Computed values

Within r2SCAN+rVV10, the etch step *Al + *OH + HCl(g) → *Al-Cl + H2O(g) (HCl turning OH into H2O; once the site has reacted with 1 HCl) on bare α-Al2O3(0001) (1.37 nm² cell) is found to have a r(Al–Cl) for the newly formed bond, product of 2.12 Å.